Simulation summary

Formula, System, Functional, Remark, "S 2p3/2 binding energy (referenced to the vacuum level of the adsorbate-free surface, calibrated to one measured line) [eV]"
"SiO2(101) (α-cristobalite, single SiOH: 4.9 nm⁻²)", "S atom (in a molecule with no bond to the surface; bonded to H and C; accepting an H bond from O) of intact adsorbed BuSH, areal coverage of 0.61 per square nanometer", r2SCAN ΔSCF on r2SCAN+rVV10 geometries, "its lab check passed, but had no case like this", 169.01